crystal, symmetry, method, CIELAB lightness, color coordinate a*, b* coordinate in CIELAB colour space, CIELAB chroma
Ta5Nb4W, P4/mmm, r²SCAN, 74, 3, -2, 4